Q: What does LAK ΔSCF on r2SCAN geometries give for an In atom (neighbours O at 2.08, 2.12, 2.12, 2.19, 2.24 and 2.60 Å; nearest metal Ga at 3.12 Å) in InGaZnO4 (amorphous, low density, 5.53 g/cm³) (sample 3, generated by quenching, no defect introduced) (remark: not checked against measurements; a learned potential made the glass)?
A: The In 3d core-level binding energy shift relative to the In average in the defect-free film is 0.23 eV.

Task: estimate the HSE06 on r2SCAN geometries result for a Ga atom (neighbours O at 1.81, 1.87, 1.90 and 1.92 Å; nearest metal Ga at 3.08 Å; 4.01 Å from the defect) at an O vacancy (charge +1; the missing O was bonded to 3 Ga; nearest metals Ga at 1.8 Å, Ga at 1.9 Å, Ga at 2.9 Å, Zn at 3.7 Å and Ga at 3.7 Å) in amorphous Ga-Zn oxide (Ga:Zn = 5:1) (remark: a learned potential made the glass; this form is never the stable one in HSE06).
Answer: spin-up minus spin-down s-electron count in the atomic PAW sphere 0.011 electrons, α minus β p-electron population in the atom's PAW sphere 0.009 electrons and d-orbital spin population in the atom's PAW sphere 0.001 electrons

Task: estimate the harmonic transition-state theory on rev-vdW-DF2 result for the reaction hfac* + CH3OH* → Hhfac* + CH3O* on Ir(111) (Hhfac: hexafluoroacetylacetone (enol), hfac: hexafluoroacetylacetonate) (remark: this method missed its lab check on barriers; a lower minimum lies just before the saddle).
Answer: log10 of the forward reaction rate per site in s⁻¹ at unit coverages and 200 °C 11.0, log10 of the forward reaction rate per site in s⁻¹ at unit coverages and 300 °C 11.3 and log10 of the forward reaction rate per site in s⁻¹ at unit coverages and 400 °C 11.5

Task: estimate the PBEsol + Landauer transport result for the Σ7(321)[-111] symmetric tilt GB of CsCl-type NiAl with Cl replacing Ni (with 3.26 solute atoms per square nanometre) (remark: the same calculation in r2SCAN missed its lab check on pure metals' clean boundaries; the solute changed the boundary's structure; may not be converged).
Answer: additional specific resistance due to the solute 0.44 fΩ m², resistance-area product 1.15 fΩ m², electron reflection coefficient R (mean) 54.7 % and Landauer conductance divided by cross-sectional area 0.4759 ×10¹⁵ S/m²

Task: estimate the LAK on r2SCAN geometries result for a Ga atom (bonded to 4 O; 3.92 Å from the defect) at an O vacancy holding two H (charge +2; as one H on metal and a hydroxyl; the missing O was bonded to 2 Ga and 1 Zn; nearest metals Ga at 1.4 Å, Zn at 1.9 Å, Ga at 2.3 Å, Zn at 3.6 Å and Zn at 3.6 Å) in amorphous Ga-Zn oxide (Ga:Zn = 1:5) (remark: such values missed their lab check; a learned potential made the glass; includes a lasting rearrangement of the glass; the sign means little, as η is near 1).
Answer: gallium-71 quadrupolar coupling C_Q 11.9 MHz

Task: estimate the ωB97M-V//ωB97X-D3(BJ) result for the gas-phase abstraction reaction of BBr3 with SiCl3 to give BBr2 and SiBrCl3.
Answer: ratio of the Eckart tunneling-corrected to the uncorrected rate constant for the highest TS at 100 °C 1, ratio of the Eckart tunneling-corrected to the uncorrected rate constant for the highest TS at 200 °C 1, ratio of the Eckart tunneling-corrected to the uncorrected rate constant for the highest TS at 300 °C 1 and ratio of the Eckart tunneling-corrected to the uncorrected rate constant for the highest TS at 400 °C 1

Task: estimate the B2GP-PLYP-D3(BJ)//ωB97X-D3(BJ) result for the gas-phase dissociative ionization e⁻ + BMe(NMe3) → B(NMe3) + CH3⁺ + 2 e⁻ (remark: not checked against measurements).
Answer: 0 K thermochemical threshold energy 13.25 eV

Task: estimate the transition-state theory on rev-vdW-DF2//r2SCAN+rVV10 result for the reaction [C2H3O2]* + AlMe2(OiPr) → Me* + [C2H3O2]AlMe(OiPr) (AlMe2(OiPr) = isopropoxodimethylaluminium) at a full inhibitor layer of acetic acid (bound by AcOH + OH* → C2H3O2* + H2O; 3.4 per nm²) on OH-terminated amorphous SiO2 (4.1 OH nm⁻²) (1.45 nm² surface unit cell, gas-phase pressure of 10 Pa) (remark: not checked against measurements; an unconfirmed saddle; one patch of a glass that a learned potential made; the slab has a lower form; with estimated vibrations).
Answer: lg(r_net / s⁻¹) per site, competing pathways excluded, T = 150 °C -9.1, lg(r_net / s⁻¹) per site, competing pathways excluded, T = 250 °C -8.0 and lg(r_net / s⁻¹) per site, competing pathways excluded, T = 350 °C -7.3